{"formula": "La₃Pb₂Na₃Se₈", "sg": "C222", "case": "temperature: 300, doping: 18", "xc": "r²SCAN", "complexity factor with 10¹⁸ holes per cm³ at 300 K": 3.9, "peak power factor with holes at 300 K for 10 fs [μW/(cm K²)]": 8.5, "peak power factor with holes at 300 K for 10 fs along the best axis [μW/(cm K²)]": 12.9, "ratio of the best axis's peak power factor with holes at 300 K to the worst axis's at that doping": 124.8}